DFT results

Task: estimate the SevenNet-l3i5 (machine-learned potential) result for BaSrLa₂Au₄Sn₄ (space group C2/m, #12) (remark: doubtful: the cell and its end members may not have kept one structure).
Answer: BaLaAu₂Sn₂–SrLaAu₂Sn₂ mixing energy (P-3m1 endmembers as reference) 0.503 meV/atom